Simulation summary

Calculations on Sc12MgCo5 in Immm, no. 71 with r²SCAN yield a mean Bader basin volume V_Bader of Sc of 15.0 Å^3, a mean Bader basin volume V_Bader of Mg of 32.9 Å^3 and a mean Bader basin volume V_Bader of Co of 26.5 Å^3.
Calculations on CeCm4N5 in R-3m with r²SCAN yield a mean Bader basin volume V_Bader of Ce of 17.5 Å^3, an average Bader volume of Cm of 17.8 Å^3 and a mean Bader basin volume V_Bader of N of 14.3 Å^3.
With r²SCAN+rVV10, we obtain for Na4Cd3(CO3)4(OH)2 in P21/c a mean Bader basin volume V_Bader of Na of 8.1 Å^3, a mean Bader basin volume V_Bader of Cd of 14.4 Å^3, a mean Bader basin volume V_Bader of H of 1.7 Å^3, a mean Bader basin volume V_Bader of C of 3.0 Å^3 and a mean Bader basin volume V_Bader of O of 14.6 Å^3.
Calculations on AgMnF6 in I4/mmm, no. 139 with r²SCAN+U yield a mean Bader basin volume V_Bader of Ag of 14.6 Å^3, a mean Bader basin volume V_Bader of Mn of 6.3 Å^3 and a mean Bader basin volume V_Bader of F of 15.2 Å^3.
With r²SCAN, we obtain for Ca4Ag2AuIn in R-3m, no. 166 a mean Bader basin volume V_Bader of Ca of 14.8 Å^3, a mean Bader basin volume V_Bader of Ag of 33.4 Å^3, a mean Bader basin volume V_Bader of Au of 37.6 Å^3 and a mean Bader basin volume V_Bader of In of 39.0 Å^3.
Calculations on NaLa3SiS7 in P63, no. 173 with r²SCAN yield a mean Bader basin volume V_Bader of Na of 7.8 Å^3, a mean Bader basin volume V_Bader of La of 21.1 Å^3, a mean Bader basin volume V_Bader of Si of 5.5 Å^3 and a mean Bader basin volume V_Bader of S of 28.6 Å^3.
Calculations on La4Co2Cd3 in P2/m, no. 10 with r²SCAN yield a mean Bader basin volume V_Bader of La of 25.2 Å^3, a mean Bader basin volume V_Bader of Co of 20.2 Å^3 and a mean Bader basin volume V_Bader of Cd of 31.6 Å^3.
With r²SCAN, we obtain for ZrMnC in P-62m, no. 189 a mean Bader basin volume V_Bader of Zr of 12.5 Å^3, a mean Bader basin volume V_Bader of Mn of 11.6 Å^3 and a mean Bader basin volume V_Bader of C of 12.7 Å^3.
Calculations on Hf3CuAu2Zn3 in P-62m with r²SCAN yield a mean Bader basin volume V_Bader of Hf of 14.1 Å^3, a mean Bader basin volume V_Bader of Cu of 15.9 Å^3, a mean Bader basin volume V_Bader of Au of 24.7 Å^3 and a mean Bader basin volume V_Bader of Zn of 15.3 Å^3.
Calculations on Sr2Au2Bi in Immm, no. 71 with r²SCAN+rVV10 yield a mean Bader basin volume V_Bader of Sr of 19.7 Å^3, a mean Bader basin volume V_Bader of Au of 31.4 Å^3 and a mean Bader basin volume V_Bader of Bi of 38.1 Å^3.
Calculations on ordered Sr2NBr0.5Cl0.5 in R-3m, no. 166 with r²SCAN yield a mean Bader basin volume V_Bader of Sr of 19.1 Å^3, a mean Bader basin volume V_Bader of N of 22.9 Å^3, a mean Bader basin volume V_Bader of Br of 36.2 Å^3 and a mean Bader basin volume V_Bader of Cl of 31.9 Å^3.
With r²SCAN, we obtain for Ba2RhIrN2 in Pmmm, no. 47 a mean Bader basin volume V_Bader of Ba of 24.2 Å^3, a mean Bader basin volume V_Bader of Rh of 24.2 Å^3, a mean Bader basin volume V_Bader of Ir of 26.2 Å^3 and a mean Bader basin volume V_Bader of N of 12.6 Å^3.
With r²SCAN, we obtain for TlPrMo2O8 in Pbcn a mean Bader basin volume V_Bader of Tl of 30.6 Å^3, a mean Bader basin volume V_Bader of Pr of 16.8 Å^3, a mean Bader basin volume V_Bader of Mo of 10.2 Å^3 and a mean Bader basin volume V_Bader of O of 16.1 Å^3.
Calculations on In2CrCl4 in I4/mmm, no. 139 with r²SCAN+U+rVV10 yield a mean Bader basin volume V_Bader of In of 31.0 Å^3, a mean Bader basin volume V_Bader of Cr of 10.7 Å^3 and a mean Bader basin volume V_Bader of Cl of 28.9 Å^3.
Calculations on ThV2Si2C in P4/mmm, no. 123 with r²SCAN yield a mean Bader basin volume V_Bader of Th of 20.6 Å^3, a mean Bader basin volume V_Bader of V of 10.0 Å^3, a mean Bader basin volume V_Bader of Si of 19.2 Å^3 and a mean Bader basin volume V_Bader of C of 11.9 Å^3.
Calculations on C20H14ClNO2 in P-1, no. 2 with r²SCAN+rVV10 yield a mean Bader basin volume V_Bader of C of 10.3 Å^3, a mean Bader basin volume V_Bader of H of 6.1 Å^3, a mean Bader basin volume V_Bader of O of 17.3 Å^3, a mean Bader basin volume V_Bader of N of 15.0 Å^3 and a mean Bader basin volume V_Bader of Cl of 31.5 Å^3.
With r²SCAN, we obtain for La2AlN3 in C2/c, no. 15 a mean Bader basin volume V_Bader of La of 19.2 Å^3, a mean Bader basin volume V_Bader of Al of 3.8 Å^3 and a mean Bader basin volume V_Bader of N of 16.6 Å^3.
Calculations on C8H9F8N4NiP in C2/c, no. 15 with r²SCAN+rVV10 yield a mean Bader basin volume V_Bader of Ni of 8.9 Å^3, a mean Bader basin volume V_Bader of C of 9.1 Å^3, a mean Bader basin volume V_Bader of P of 2.2 Å^3, a mean Bader basin volume V_Bader of N of 12.5 Å^3, a mean Bader basin volume V_Bader of H of 4.4 Å^3 and a mean Bader basin volume V_Bader of F of 14.0 Å^3.
Calculations on SrYInCl6 in P-31c, no. 163 with r²SCAN+rVV10 yield a mean Bader basin volume V_Bader of Sr of 19.1 Å^3, a mean Bader basin volume V_Bader of Y of 13.9 Å^3, a mean Bader basin volume V_Bader of In of 31.9 Å^3 and a mean Bader basin volume V_Bader of Cl of 36.2 Å^3.
Calculations on K2LiBe2F7 in P-421m, no. 113 with r²SCAN yield a mean Bader basin volume V_Bader of K of 18.9 Å^3, a mean Bader basin volume V_Bader of Li of 3.1 Å^3, a mean Bader basin volume V_Bader of Be of 1.3 Å^3 and a mean Bader basin volume V_Bader of F of 16.6 Å^3.
Calculations on Ti6ZnSn in Pm-3, no. 200 with r²SCAN yield a mean Bader basin volume V_Bader of Ti of 14.4 Å^3, a mean Bader basin volume V_Bader of Zn of 22.4 Å^3 and a mean Bader basin volume V_Bader of Sn of 27.7 Å^3.
Calculations on Zn3MnSe4 in P-43m, no. 215 with r²SCAN yield a mean Bader basin volume V_Bader of Zn of 14.8 Å^3, a mean Bader basin volume V_Bader of Mn of 15.2 Å^3 and a mean Bader basin volume V_Bader of Se of 31.9 Å^3.
Calculations on Y2PdZn3 in Pmm2, no. 25 with r²SCAN yield a mean Bader basin volume V_Bader of Y of 16.1 Å^3, a mean Bader basin volume V_Bader of Pd of 25.0 Å^3 and a mean Bader basin volume V_Bader of Zn of 20.9 Å^3.
Calculations on PdGaSn in Pnma, no. 62 with r²SCAN yield a mean Bader basin volume V_Bader of Pd of 19.4 Å^3, a mean Bader basin volume V_Bader of Ga of 17.3 Å^3 and a mean Bader basin volume V_Bader of Sn of 22.8 Å^3.
Calculations on AgAu3 in P63/mmc, no. 194 with r²SCAN yield a mean Bader basin volume V_Bader of Ag of 15.2 Å^3 and a mean Bader basin volume V_Bader of Au of 18.3 Å^3.
Calculations on V4WMn3 in P4/mmm, no. 123 with r²SCAN yield a mean Bader basin volume V_Bader of V of 11.3 Å^3, a mean Bader basin volume V_Bader of W of 18.9 Å^3 and a mean Bader basin volume V_Bader of Mn of 14.9 Å^3.
Calculations on Tl2MnGeTe4 in I-42m with r²SCAN+rVV10 yield a mean Bader basin volume V_Bader of Tl of 28.8 Å^3, a mean Bader basin volume V_Bader of Mn of 16.4 Å^3, a mean Bader basin volume V_Bader of Ge of 19.4 Å^3 and a mean Bader basin volume V_Bader of Te of 38.7 Å^3.
With r²SCAN+U, we obtain for Ca2MnO3(PO4) in Cm, no. 8 a mean Bader basin volume V_Bader of Ca of 12.4 Å^3, a mean Bader basin volume V_Bader of Mn of 7.6 Å^3, a mean Bader basin volume V_Bader of P of 2.8 Å^3 and a mean Bader basin volume V_Bader of O of 16.4 Å^3.
With r²SCAN, we obtain for Pd6Cu2Sb in C2/m, no. 12 a mean Bader basin volume V_Bader of Pd of 15.8 Å^3, a mean Bader basin volume V_Bader of Cu of 11.5 Å^3 and a mean Bader basin volume V_Bader of Sb of 16.1 Å^3.
Calculations on Sc4Cu3Ga in R-3m, no. 166 with r²SCAN yield a mean Bader basin volume V_Bader of Sc of 11.7 Å^3, a mean Bader basin volume V_Bader of Cu of 22.4 Å^3 and a mean Bader basin volume V_Bader of Ga of 25.2 Å^3.
Calculations on SrGdCuSe3 in Pnma, no. 62 with r²SCAN+rVV10 yield a mean Bader basin volume V_Bader of Sr of 19.2 Å^3, a mean Bader basin volume V_Bader of Gd of 16.9 Å^3, a mean Bader basin volume V_Bader of Cu of 14.5 Å^3 and a mean Bader basin volume V_Bader of Se of 32.0 Å^3.
Calculations on NiCoS4 in P21/c, no. 14 with r²SCAN yield a mean Bader basin volume V_Bader of Ni of 10.3 Å^3, a mean Bader basin volume V_Bader of Co of 9.9 Å^3 and a mean Bader basin volume V_Bader of S of 17.0 Å^3.